Calculated properties

| Crystal | Space group | Functional | Remark | Highest optical phonon frequency at Γ [1/cm] |
|---|---|---|---|---|
| NaSeO<sub>4</sub> | P-1 | MACE-MPA-0 (machine-learned potential) | without LO-TO splitting | 836 |